Simulation summary

| Crystal | System | Method | Result |
|---|---|---|---|
| third intermediate in the aqueous cleavage of the Si-O bond of SiF3-OGa(OH)2(H2O) (a cluster model of a silicate of Ga) by F⁻ | 3 further explicit waters, etchant at 1 mol/L, associative path; at this point: adduct | B3LYP-D4/C-PCM | Si-O distance (bond to the leaving group) 1.820 Å |
| intermediate II of the aqueous-phase hydrolysis of Si–O in SiF3–OSi(OH)3 (SiO2 cluster) | no further explicit waters, etchant at 1 mol/L, associative path; at this point: adduct | B3LYP-D4/C-PCM | Si-O distance (bond to the leaving group) 1.991 Å |
| intermediate in the aqueous cleavage of the Si-O bond of Si(CH3)(OH)2-OSiH3 (a cluster model of a low-k organosilicate) by F⁻ | 2 further explicit waters, etchant at 1 mol/L, associative path; at this point: adduct | B3LYP-D4/C-PCM | Si-O distance (bond to the leaving group) 1.781 Å; Si-F distance (new bond) 1.794 Å; angle between the new bond and the bond to the leaving group 175 degrees |
| the second transition state in the aqueous cleavage of the Si-O bond of Si(CH3)(OH)2-OSiH3 (a cluster model of a low-k organosilicate) by acid hydrolysis with H3O⁺ | no further explicit waters, etchant at 1 mol/L, associative path; at this point: Si-O breaks | B3LYP-D4/C-PCM | Si-O distance (bond to the leaving group) 2.372 Å; magnitude of the imaginary frequency 115 cm-1 |
| reaction intermediate for cleavage of the Si–O bond in Si(OH)2F-OSi(OH)3 (SiO2 cluster model) by HF in aqueous solution | no further explicit waters, etchant at 1 mol/L, associative path; at this point: adduct | B3LYP-D4/C-PCM | Si-O distance (bond to the leaving group) 1.632 Å |
| intermediate II of the aqueous-phase hydrolysis of Si–O in Si(OSiH3)(OH)2–OSiH3 (SiO2 cluster) | 2 further explicit waters, in pure water, associative path; at this point: adduct | B3LYP-D4/C-PCM | Si-O distance (bond to the leaving group) 1.776 Å |
| first intermediate in the aqueous cleavage of the Si-O bond of Si(NH2)2(OH)-OSiH3 (a cluster model of silicon oxynitride) by H2F3⁻ | 3 further explicit waters, etchant at 1 mol/L, associative path; at this point: adduct | B3LYP-D4/C-PCM | Si-O distance (bond to the leaving group) 1.670 Å; Si-F distance (new bond) 1.725 Å; angle between the new bond and the bond to the leaving group 93 degrees |
| the second transition state in the aqueous cleavage of the Si-O bond of Si(OSiH3)3-OSiH3 (a cluster model of SiO2) by HF with HCl | 3 further explicit waters, etchant at 1 mol/L, its parts already together, associative path; at this point: H transfer | B3LYP-D4/C-PCM | Si-O distance (bond to the leaving group) 1.817 Å; magnitude of the imaginary frequency 507 cm-1 |
| the third intermediate in the aqueous cleavage of the Si-O bond of Si(CF3)(OH)2-OSiH3 (a cluster model of a low-k film or a silane's monolayer) by water (helped by H3PO4) | 3 further explicit waters, etchant at 1 mol/L, associative path; at this point: adduct | B3LYP-D4/C-PCM | Si-O distance (bond to the leaving group) 1.941 Å |
| first transition state in the aqueous cleavage of the Si-O bond of Si(OH)3-OH by H3PO4 | 1 further explicit water, etchant at 1 mol/L, associative path; at this point: Si-O forms and H transfer | B3LYP-D4/C-PCM | Si-O distance (bond to the leaving group) 1.685 Å; magnitude of the imaginary frequency 617 cm-1; Si-O distance (forming bond) 1.935 Å; angle between the forming bond and the bond to the leaving group 85 degrees |
| first transition state in the aqueous cleavage of the Si-O bond of Si(CH3)2-O in the ring Si(CH3)2O(SiH2O) (a cluster model of a low-k organosilicate) by acid hydrolysis with H3O⁺ | 3 further explicit waters, etchant at 1 mol/L, associative path; at this point: Si-O forms | B3LYP-D4/C-PCM | Si-O distance (bond to the leaving group) 1.732 Å; magnitude of the imaginary frequency 44 cm-1; Si-O distance (forming bond) 2.785 Å; angle between the forming bond and the bond to the leaving group 79 degrees |